Simulation summary

Calculations on the (010) surface of Mn2Fe2Co in Fmmm (3.9 Å film) with DFT (PBEsol) yield a surface energy of 2.77 J/m2.

With DFT (PBEsol), we obtain for the (110) surface of MoAs2 in Cmc21 (9.3 Å film) a surface energy of 1.72 J/m2.

Calculations on a (100)-oriented Al1 Ga2 In1 O6 surface in C2/c, no. 15 (9.3 Å thin film) with DFT (PBEsol) yield a surface energy of 1.05 J/m2.

Calculations on a (110)-oriented Al1 Fe1 Mn1 V1 surface in F4̄3m, no. 216 (8.0 Å thin film) with DFT (r2SCAN) (remark: doubtful: the cells may be in different spin or electronic states, so their differences needn't come from the stated change) yield a surface energy of 1.97 J/m2.

Calculations on a (010)-oriented Ca1 Sr5 surface in Pmmn, no. 59 (12.5 Å thin film) with rev-vdW-DF2 (remark: doubtful: it includes the strain energy of another functional's geometry) yield a surface energy of 0.47 J/m2.

Calculations on the (100) surface of In3Al2P4As in C2 (4.5 Å film) with DFT (PBEsol) yield a surface energy of 1.03 J/m2.

With hybrid DFT (HSE06), we obtain for a (110)-oriented Au2 Mg3 Zn1 surface in P4/mmm, no. 123 (11.7 Å thin film) (remark: doubtful: it includes the strain energy of another functional's geometry) a surface energy of 0.83 J/m2.

Calculations on a (100)-oriented Ag2 Cu1 surface in P4/nmm, no. 129 (9.9 Å thin film) with hybrid DFT (HSE06) (remark: doubtful: it includes the strain energy of another functional's geometry) yield a surface energy of 1.00 J/m2.

With r²SCAN+SOC, we obtain for the (110) surface of CdHgS2 in I-42d (8.3 Å film) (remark: doubtful: it includes the strain energy of another functional's geometry) a surface energy of 0.33 J/m2.

With DFT (PBEsol), we obtain for a (0001)-oriented Ba1 Mo3 Te3 surface in P6₃/m, no. 176 (4.6 Å thin film) a surface energy of 0.77 J/m2.

With DFT (r2SCAN), we obtain for a (0001)-oriented Ni1 Rh4 Si2 surface in R3̄m, no. 166 (13.1 Å thin film) (remark: doubtful: the reference from which the result counts may be unsound) a surface energy of 1.85 J/m2.

Calculations on a (101)-oriented Ag1 Ge2 Hf1 surface in P4/nmm, no. 129 (7.1 Å thin film) with DFT (r2SCAN) yield a surface energy of 1.50 J/m2.

Calculations on a (110)-oriented Ru1 Zr4 surface in I4/m, no. 87 (11.0 Å thin film) with DFT (PBEsol) yield a surface energy of 1.70 J/m2.

Calculations on a (110)-oriented Cr1 F6 Na1 Rb2 surface in Fm3̄m, no. 225 (11.9 Å thin film) with r²SCAN+rVV10 yield a surface energy of 0.65 J/m2.

Calculations on a (112̄0)-oriented Al1 Ga2 In1 P4 surface in P3m1, no. 156 (9.8 Å thin film) with hybrid DFT (HSE06) yield a surface energy of 0.69 J/m2.

Calculations on a (010)-oriented yttrium sulfide surface in Pnma, no. 62 (5.7 Å thin film) with DFT (PBEsol) yield a surface energy of 0.96 J/m2.